{"compound": "CdBe7S5Se3", "space_group": "#156", "system": "under biaxial strain of +1.5% in the (0001) plane, other dimensions fixed", "method": "r²SCAN", "energy difference ΔE with respect to the unstrained lattice [meV per atom]": 4.540, "mean biaxial stress (tension positive) [GPa]": 2.813}
{"compound": "KAgGeCl6", "space_group": "F-43m", "method": "HSE", "remark": "without LO-TO splitting", "highest-frequency Γ mode without LO–TO splitting [1/cm]": 333}
{"compound": "LaAlOTe2", "space_group": "Pca21", "method": "r²SCAN", "K0 [GPa]": 50}
{"compound": "ordered PbS0.5SeTe0.5", "space_group": "#156", "method": "DFT-LDA", "remark": "doubtful: this method may have relaxed the cell to another structure than the given one; without LO-TO splitting", "highest-frequency Γ mode without LO–TO splitting [1/cm]": 231}
{"compound": "MoPt2", "space_group": "#139", "method": "TPSS", "remark": "doubtful: it includes the strain energy of another functional's geometry", "heat of formation [eV per atom]": -0.2}
{"compound": "Ba2Tl2O5", "space_group": "#46", "system": "under biaxial strain of +1.2% in the (001) plane", "method": "r²SCAN", "remark": "without LO-TO splitting", "highest-frequency Γ mode without LO–TO splitting [1/cm]": 571}
{"compound": "Au3Zn2", "space_group": "#71", "method": "GGA-PBEsol", "θD from the mean sound velocity [K]": 183.0}
{"compound": "CsRbH4As2", "space_group": "Pm", "method": "MACE-MPA-0+D3(BJ) (machine-learned potential)", "heat of formation [eV per atom]": -0.3}
{"compound": "ZrTiPt2Si2", "space_group": "P-4m2", "system": "-2.4% biaxial strain in the (100) plane", "method": "MACE-MPA-0+D3(BJ) (machine-learned potential)", "energy difference ΔE with respect to the unstrained lattice [meV per atom]": 18.83, "mean biaxial stress (tension positive) [GPa]": -7.348}
{"compound": "PbSc2RuO6", "space_group": "#146", "system": "under biaxial strain of +1% in the (0001) plane", "method": "r²SCAN", "cell length a [angstrom]": 5.534, "cell length c [angstrom]": 14.47, "density [g/cm^3]": 6.415, "⟨dNN⟩ [angstrom]": 2.068, "distance from lead to the closest atom in its first coordination shell [angstrom]": 2.378, "longest Pb–neighbour distance in the first coordination sphere [angstrom]": 2.378}
{"compound": "AuScTe2", "space_group": "#122", "method": "GGA-PBEsol", "remark": "without LO-TO splitting", "highest-frequency Γ mode without LO–TO splitting [1/cm]": 240}
{"compound": "Cu2TlGaS4", "space_group": "#82", "method": "r²SCAN", "heat of formation [eV per atom]": -0.5}
{"compound": "BaMgAg", "space_group": "#129", "method": "HISS", "computed band gap Eg [eV]": 0.0}
{"compound": "ZrPtGe", "space_group": "#216", "method": "PET-OMat-S (machine-learned potential)", "lowest Γ-point phonon frequency excluding acoustic modes (imaginary reported as negative) [1/cm]": 167.2}
{"compound": "chromium tetraboride", "space_group": "#71", "system": "-1.6% strain applied along the [100] axis", "method": "MACE-MPA-0 (machine-learned potential)", "remark": "without LO-TO splitting", "highest-frequency Γ mode without LO–TO splitting [1/cm]": 880}
{"compound": "In5As4Sb", "space_group": "I-4m2", "method": "SOGGA", "K0 [GPa]": 54}